P2/c MgWO4(010) on P-6m2 InSe(0001)
functional: r2SCAN+rVV10 with HSE06 band edges
valence offset (film less substrate): -2.68 eV
conduction offset (film less substrate): 1.03 eV

WSi2N4 monolayer in contact with PdBi2
functional: r2SCAN+rVV10
unrelaxed work of separation: 0.306 J/m²
spacing: 3.623 Å
work function of the contact: 3.849 eV
change of vacuum level on adding the sheet: -0.268 eV

Ir (111)/BeAl2O4 (101)
functional: r2SCAN+rVV10
remark: this method failed a lab check: a work of adhesion's change between two substrates
work of separation: 1.25 J/m²
work of adhesion (at most twice the metal's surface energy): 1.25 J/m²
contact angle: 125 degrees

interface of SrSnO3 with Ba0.5Ca0.5ZrO3, strained to Ba0.5Ca0.5ZrO3 (001)
functional: a dielectric-dependent hybrid+SOC
hole barrier from the first layer into the second: -0.084 eV
computed first layer's gap: 4.030 eV
computed second layer's gap: 5.555 eV

interface of CdS0.4375Se0.5625 with Zn0.125Mg0.875Se, strained to GaSb (001)
functional: HSE06+SOC
electron barrier from the first layer into the second: 1.087 eV
hole barrier from the first layer into the second: 0.417 eV
computed first layer's gap: 1.574 eV
computed second layer's gap: 3.078 eV

hexagonal Co (0001) on a trigonal Se (10-10) substrate
functional: r2SCAN+rVV10 with HSE06 band edges
remark: this method failed a lab check: a barrier's change between two metals on one substrate
electron barrier: 1.03 eV
hole barrier: 0.54 eV

interface between W and 4H-SiC (000-1)
functional: r2SCAN with HSE06 band edges
remark: this method failed its lab check
electron barrier: 1.32 eV
hole barrier: 1.82 eV
observed: W on SiC: Schottky barrier for holes = 1.89 eV (p-type, CVD W); W on SiC (4H): Schottky barrier for electrons = 1.17 eV (film, (0001) face, n-type, as deposited, I-V)

interface between HfNi2Ga and CdS (000-1)
functional: r2SCAN with HSE06 band edges
remark: this method failed its lab check
electron barrier: 0.41 eV
hole barrier: 1.76 eV

anosovite-type Ta3N5 (001) on a trigonal Pr2O3 (0001) substrate
functional: r2SCAN+rVV10 with HSE06 band edges
remark: 4f levels left out
valence offset (film less substrate): 1.19 eV
conduction offset (film less substrate): -1.77 eV

trigonal HfS2 (0001) on a cubic K2Pt (111) substrate
functional: r2SCAN+rVV10 with HSE06 band edges
valence offset (film less substrate): -1.09 eV
conduction offset (film less substrate): -1.07 eV

Al (111)/β-gallia-type Al2O3 (100)
functional: r2SCAN+rVV10 with HSE06 band edges
electron barrier: 2.28 eV
observed: Al on Al2O3: Schottky barrier for electrons = 1.92 eV (film, interface of oxide with deposited Al counterelectrode, internal photoemission)

Ag3Mo on amorphous ZrO2
functional: r²SCAN
remark: a learned potential made the glass; this method failed a lab check: effective work function on HfO₂
effective work function: 4.028 eV